First-principles data

Within PBEsol+D3, a neutral H interstitial in CsKSeF6 (P312) (27-atom cell) is found to have a net spin moment of the cell of 1 μB and a largest spin moment on one atom of 0.929 μB.